First-principles data

* AlIn₂GaO₆ (space group R3): PBEsol (remark: doubtful) hole mass (harmonic mean over directions) 1.601 m_e
* GeBiSbSe₄ (space group R3m): r2SCAN+rVV10 hole mass (harmonic mean over directions) 0.265 m_e
* ordered InSe₀.₇₅S₀.₂₅ (space group Pmn2₁), sheet, 1 layer thick: RPBE+D3 hole mass (harmonic mean over directions) 4.465 m_e
* GeCN₂O (space group Cc): r2SCAN hole mass (harmonic mean over directions) 2.342 m_e
* HfGeSi4N8 (space group P1): GFN1-xTB (tight binding) (remark: doubtful) hole mass (harmonic mean over directions) 3.338 m_e
* NaAgTiWO₆ (space group R3): PBE (remark: doubtful) hole mass (harmonic mean over directions) 1.778 m_e
* WSSe (space group Cm), sheet, 2-layer stack: LDA hole mass (harmonic mean over directions) 0.978 m_e
* LiAgCl₂ (space group P4/mmm): RPBE hole mass (harmonic mean over directions) 0.664 m_e